Calculated properties

With PBEsol, we obtain for orthorhombic Sc2CoNi5B4 [Cmmm] (remark: doubtful: the cell and its end members may not have kept one structure) a mixing energy relative to ScCo3B2 and ScNi3B2 in the P6/mmm structure of -9.969 meV per atom.